Simulation summary

Compound & Symmetry & System & Method & Result \\
\hline
MnMg$_{6}$LiO$_{8}$ & No. 123 & neutral O vacancy (next to 2 Li and 4 Mg), 32-atom simulation cell & PBE & N(E) within ~0.4 eV of E$_{F}$ 0.122 states/eV per atom; spin polarisation near the Fermi level 46.38 %; cell spin magnetic moment 9.172 Bohr magnetons; maximum local spin moment 4.388 Bohr magnetons \\
WSiC$_{2}$ & No. 156 & - & r2SCAN & N(E) within ~0.4 eV of E$_{F}$ 0.357 states/eV per atom \\
Ga$_{2}$AsSb & No. 160 & - & PBEsol & N(E) within ~0.4 eV of E$_{F}$ 0.046 states/eV per atom \\
Zn$_{6}$AuNi$_{5}$ & No. 47 & substitutional Pd on the Ni site (next to 4 Ni and 8 Zn), substituted fraction x = 1/10 & PBEsol & N(E) within ~0.4 eV of E$_{F}$ 0.341 states/eV per atom \\